DFT results

1. Cu3AsS4 [P-43m], W substituting for Cu, 1 in 12: PET-OMat-S (machine-learned potential) substitutional energy 0.1 eV